Computed values

Q: What does BEEF-vdW give for the (110) surface of Rh2In5 in C2/m (11.1 Å film) (remark: doubtful: it includes the strain energy of another functional's geometry)?
A: The surface energy per unit area is 0.94 J/m^2.